Calculated properties

1. initially bare Si0.5Ge0.5(100), with buckled dimers (p(2×2)), after adsorbing 13.1 Br per nm², removal of one surface atom as SiBr3(g), in-plane supercell area: 1.23 nm2: RPBE//r2SCAN+rVV10 (remark: not checked against measurements; a rebuilt layer, which a real surface needn't reach; an upper bound; one random arrangement of the alloy) E_removal (easiest site found, any ligands from the surface) 1.19 eV
2. Si(100)-p(2×2) + 1.7 H/nm², adsorbed on the bare buckled-dimer surface, removal of one surface atom as SiH2(g), in-plane supercell area: 1.18 nm2: HSE06//r2SCAN+rVV10 (remark: not checked against measurements; an upper bound) E_removal (easiest site found, any ligands from the surface) 6.45 eV
3. AlN(0001) with every outermost Al singly capped (NH2:NH3 = 3:1), following NH2 → Cl ligand exchange at 9.0 nm⁻², removal of one surface atom as AlCl3(g), in-plane supercell area: 1.00 nm2: rev-vdW-DF2//r2SCAN+rVV10 (remark: not checked against measurements; an upper bound; the polar slab has an unscreened field) E_removal (easiest site found, any ligands from the surface) 4.35 eV
4. initially bare Cu(111), after adsorbing 18.2 F per nm², removal of one surface atom as CuF2(g), 0.66 nm² cell: r2SCAN+rVV10 (remark: not checked against measurements; a rebuilt layer, which a real surface needn't reach; an upper bound) E_removal (easiest site found, any ligands from the surface) 3.51 eV